[r2SCAN+rVV10 with HSE06 band edges] Ni₂Si (001) deposited on Bi₂MgO₆ (101) (remark: this method failed a lab check: a barrier's change between two metals on one substrate): n-type barrier height = -0.739 eV, p-type barrier height = 1.81 eV
[r2SCAN+rVV10 with HSE06 band edges] film of SiS₂ (110) on AgAlTe₂ (101): ΔEv (SiS₂ relative to AgAlTe₂) = -1.92 eV, ΔEc (SiS₂ relative to AgAlTe₂) = -0.00719 eV